- Br1 C1 La2 N3 (Cmmm, No. 65): DFT-r2SCAN hole effective mass along the c axis 0.73 m0, mh* along b 2.6 m0, hole effective mass along [100] 4.3 m0
- Cs2LiP (Cmcm): r2SCAN+rVV10 hole effective mass along [100] 1.6 m0, hole effective mass along the c axis 3.0 m0, mh* along b 5.4 m0
- Cl3 La5 O10 Se2 (C2/m, No. 12): DFT-r2SCAN mh* along b 1.1 m0, hole effective mass along [100] 12 m0
- Rb2SiH4 (P21/m): DFT-r2SCAN mh* (6° from a*) 1.0 m0, valence-band hole effective mass at an angle of 6° to c 3.7 m0, mh* along b 5.9 m0